Q: What does r²SCAN give for Mg3Pt3Zn2 (Immm) (under biaxial strain of +1.5% in the (001) plane)?
A: The longest center-to-vertex distance in the Mg coordination polyhedron is 2.905 Å and the (001) out-of-plane strain is -1.726 %.

Task: estimate the OFR2 result for TaWMoN3 (R3) (+1.5% uniaxial strain along [0001]).
Answer: DOS near EF (about ±0.4 eV) 0.435 states/eV per atom

Task: estimate the r²SCAN result for Hg4ZnSeTe4 (R3m) (+0.5% [0001] uniaxial strain).
Answer: computed electronic band gap 0.00 eV

Q: What does GGA-PBEsol give for MgVF6 (C2/m) (+2% biaxial strain in the (100) plane, other dimensions held)?
A: The maximum site-projected spin moment is 0.887 μB, the total energy per atom referenced to zero strain is 2.664 meV per atom and the mean in-plane stress σ∥ (positive = tensile) is 1.513 GPa.

Q: What does GGA-PBEsol give for Mg2Co2Sn (P4/mbm)?
A: The net spin moment is 0.18 μ_B/atom.

Q: What does PBEsol+DMFT give for L12 Fe3Pt (+1.5% [110] uniaxial strain)?
A: The largest screened d-shell local moment in the paramagnetic phase is 2.304 μB and the largest instantaneous d-shell magnetic moment is 2.652 μB.

Task: estimate the sX-LDA result for BeHg2SSe2 (Imm2).
Answer: computed electronic band gap 0.63 eV

Q: What does DFT-LDA give for KScS2 (P6_3/mmc)?
A: The E_f is -1.94 eV per atom.

Task: estimate the DFT-LDA result for BP (P63/mmc) (+0.75% biaxial strain in the (0001) plane).
Answer: computed electronic band gap 0.62 eV
In experiments on unstrained BP (F-43m), the band gap is 2.0 eV (298 K).

Q: What does DFT-LDA give for Fe3Pt4Ga (Pmmm)?
A: The lowest zone-center optical phonon frequency (negative if imaginary) is 46.16 1/cm.

Q: What does GW (G₀W₀@HSE06) give for CsCl-type TlBr?
A: The computed Eg (direct) is 3.485 eV.
In the lab, it shows a smallest direct gap of 3.02 eV (CsCl structure, 4.2 K, X6+ to X6-).

Q: What does WC give for fluorite-type PtAl2 (Fm-3m) (+1% [111] uniaxial strain)?
A: The DOS near EF (about ±0.2 eV) is 0.393 states/eV per atom and the ⟨vF⟩ is 9.975 10⁵ m/s.

Q: What does GGA-PBEsol give for NiCo3 (P4/mmm)?
A: The computed electronic band gap is 0.00 eV.

Task: estimate the r²SCAN result for Ga4NAs3 (Cm) (pressure: 10 GPa).
Answer: a 12.23 Å, unit-cell parameter b 3.695 Å, cell length c 6.399 Å, ρ 6.053 g cm⁻³, mean distance to the closest neighbouring atom 2.148 Å and shortest As–X distance (X in the first shell) 2.301 Å

Q: What does DFT-LDA give for VTaNbN3 (P3m1)?
A: The DOS near EF (about ±0.2 eV) is 0.607 states/eV per atom.

Q: What does PET-MAD-S 1.6 (machine-learned potential) give for CuCd2GaTe4 (I-42m)?
A: The K0 is 44 GPa.

Task: estimate the HSE06+D3 result for ordered Bi2Se1.5Te1.5 (R3m) (+1.6% [11-20] uniaxial strain).
Answer: computed electronic band gap 0.60 eV

Task: estimate the r²SCAN result for Zr2PdLi3Al2 (P3m1) (on the lattice of Zr2PdCu3Al2).
Answer: computed electronic band gap 0.00 eV

Q: What does SevenNet-l3i5 (machine-learned potential) give for Mg2Zr3O8 (C2/m) (remark: without LO-TO splitting)?
A: The maximum zone-center phonon frequency (no LO-TO splitting) is 638 1/cm.

Task: estimate the r²SCAN result for Mg2OS (Pmmn).
Answer: average volume per atom 13.8 A^3/atom

Q: What does HISS give for CF3I (Cmce) (pressure: 0.5 GPa)?
A: The me* is 6.07 mₑ.

Task: estimate the r²SCAN result for SnSi8C (R3m) (-1.6% [11-20] uniaxial strain).
Answer: ⟨ε⊥⟩ 0.390 %

Task: estimate the LAK result for Nb2BiS6 (C2/m) (under biaxial strain of -1.5% in the (001) plane).
Answer: DOS near EF (about ±0.2 eV) 0.131 states/eV per atom

Task: estimate the TASK result for Sc2MnTeO8 (Cmmm) (nonmagnetic calculation).
Answer: computed electronic band gap 0.00 eV

Q: What does GGA-PBEsol give for rosiaite-type NiSb2O6 (pressure: 1.5 GPa)?
A: The average volume per atom is 11.2 A^3/atom.

Q: What does MACE-MPA-0 (machine-learned potential) give for Mg5Zr4 (I4/mmm)?
A: The E_f is 0.01 eV per atom.

Task: estimate the WC result for Hf4FeCu3 (Pmmm).
Answer: DOS near EF (about ±0.2 eV) 0.959 states/eV per atom

Task: estimate the GGA-PBEsol result for Nb5Bi (Cmmm).
Answer: average volume per atom 18.4 A^3/atom

Q: What does GGA-PBEsol give for ScMn2Ga4 (I4/mmm)?
A: The DOS near EF (about ±0.2 eV) is 0.528 states/eV per atom, the spin polarization around the Fermi energy is 14.77 %, the Voigt–Reuss–Hill shear modulus is 67.36 GPa, the Young's modulus (Voigt–Reuss–Hill average) is 169.8 GPa, the C11 is 209.6 GPa and the C12 is 99.65 GPa.

Q: What does GGA-PBEsol give for MoGeO4 (P-42_1m) (remark: doubtful)?
A: The E_f is -1.80 eV per atom.

Q: What does GGA-PBEsol give for ReCu2Zn (P4/mmm)?
A: The E_f is 0.13 eV per atom.

Q: What does HSE give for fergusonite LuTaO4 (C2/c) (under biaxial strain of -1% in the (001) plane)?
A: The longest center-to-vertex distance in the O coordination polyhedron is 1.952 Å and the (001) out-of-plane strain is 0.858 %.